[HISS] missing N atom near the SiO2-on-Si3N4 interface, z = 1.8 Å into a-Si3N4 (z = 0 at interface 1), bonding neighbors: 3 Si (remark: one site in one model; a metastable level in HSE06; the defect moves or rebonds away from this site; the same calculation in HSE06 missed its lab check): (+1/0) charge transition level above the VBM of amorphous Si3N4 = 2.96 eV, (0/-1) charge transition level above the VBM of amorphous Si3N4 = 3.07 eV